Calculated properties

According to optB88-vdW, the neutral point defect Al_Nb (site 3 of 3) in Nb3CrAl2C2 [No. 156] (32-atom cell, from the pure elements) (remark: doubtful: it includes the strain energy of another functional's geometry) has a formation energy E_f of 1.37 eV.
At the mBEEF level, the neutral point defect C_i in IrRh [No. 166] (32-atom cell, Rh-rich) (remark: doubtful: it includes the strain energy of another functional's geometry) shows a formation energy E_f of 1.72 eV.